Formula & Symmetry & Functional & Formation enthalpy [eV per atom] \\
\hline
Ni3Si2O5(OH)4 & P31m & r2SCAN+U+rVV10 & -1.84 \\
Ba4LaO5 & I4, tetragonal & r2SCAN & -2.83 \\
CaTe3O8 & C2/c & r2SCAN & -1.54 \\
LaIr3B2 & P6/mmm, hexagonal & r2SCAN & -0.71 \\